Calculated properties

We ran HSE on one excess H2O in molecular or dissociated (2 OH) form in a-InGaZnO₄ with its density lowered to 4.75 g/cm³ (sites beside voids, averaged) (remark: a learned potential made the glass; not checked against measurements, and a related check on crystals missed) and found that its energy as two hydroxyls less that as the whole molecule is -0.46 eV.